formula & space group & functional & calculated E$_{onset}$ − E$_g$ [eV] & direct absorption onset at α = 10 μm⁻¹ [eV] & coefficient of direct absorption for 589 nm light [per μm] & ideal solar cell efficiency η (thickness L = 0.5 μm, direct absorption) [%] \\
\hline
Sr$_2$BaF$_7$ & C2/m, No. 12 & r2SCAN shifted to the HSE06 gap & 0.06 & 2.84 & 0.00 & 6.6 \\
BiGaNi$_2$Ti$_2$ & I-42d, No. 122 & r2SCAN shifted to the HSE06 gap+SOC & 0.45 & 1.33 & 61 & 13.6 \\